Simulation summary

Within r2SCAN, Mo₃W₄V₂ (space group P3̄m1) is found to have a G-modulus of 122 GPa and a tensile modulus of 320 GPa. Within r2SCAN, TiZr₂Pb₃O₉ (space group P3m1) is found to have a G-modulus of 36 GPa and a tensile modulus of 99 GPa. Within r2SCAN, Hf₃MgN₄ (space group Pm3̄m) is found to have a G-modulus of 191 GPa and a tensile modulus of 460 GPa. Within r²SCAN+rVV10, Tl₃AsO₄ (thallium(I) arsenate) (space group P6₃) is found to have a G-modulus of 12 GPa and a tensile modulus of 28 GPa. Within r2SCAN, NbBa₂O₄ (space group I4/mmm) is found to have a G-modulus of 55 GPa and a tensile modulus of 143 GPa. Within r²SCAN+rVV10, InMg₂CuS₄ (space group Pmn2₁) is found to have a G-modulus of 22 GPa and a tensile modulus of 60 GPa. sigma-phase IrNb₂ was studied in r²SCAN+rVV10, where its G-modulus equals 112 GPa and its tensile modulus equals 293 GPa. ordered Ba₂.₅Sr₀.₅Ir₂O₉ (space group C2) was studied in r2SCAN, where its G-modulus equals 29 GPa and its tensile modulus equals 77 GPa. Pt₂B (space group Pnnm) was studied in r2SCAN, where its G-modulus equals 63 GPa and its tensile modulus equals 175 GPa. alpha-SrGeP₂O₈ was studied in r2SCAN, where its G-modulus equals 57 GPa and its tensile modulus equals 140 GPa. Hf6ON2 (space group P-31m) was studied in r2SCAN, where its G-modulus equals 110 GPa and its tensile modulus equals 277 GPa. ordered Mg₀.₅Zn₀.₅SnAs₂ (space group I4̄) was studied in r²SCAN+rVV10, where its G-modulus equals 29 GPa and its tensile modulus equals 75 GPa. Ca₂Sr₂P₃ (space group C2/m) was studied in r²SCAN+rVV10, where its G-modulus equals 25 GPa and its tensile modulus equals 63 GPa. Within r2SCAN, WZn₇Cd₂₄O₃₂ (space group Cm) is found to have a G-modulus of 18 GPa and a tensile modulus of 52 GPa. Zn₂Pd₂Sr₃P₄ (space group P3̄m1) was studied in r2SCAN, where its G-modulus equals 41 GPa and its tensile modulus equals 104 GPa. Gd2Co2Hg (space group Cmmm) was studied in r2SCAN, where its G-modulus equals 32 GPa and its tensile modulus equals 83 GPa.